{"compound": "gaseous Ge(iPr-amd)2", "system": "iPr-amd: N,N'-diisopropylacetamidinato", "method": "PBE0-D3(BJ)", "d_min(Ge-N), central atom to ligand [angstrom]": 1.996, "largest Ge-N separation between central Ge and a ligand N [angstrom]": 2.278, "IAO charge on the central Ge [e]": 0.55, "QTAIM atomic charge q(Ge) at the central atom [e]": 1.18}
{"compound": "gaseous Ge(NH2)(NMe2)3", "method": "PBE0-D3(BJ)", "d_min(Ge-N), central atom to ligand [angstrom]": 1.828, "largest Ge-N separation between central Ge and a ligand N [angstrom]": 1.834, "IAO charge on the central Ge [e]": 1.32, "QTAIM atomic charge q(Ge) at the central atom [e]": 2.19}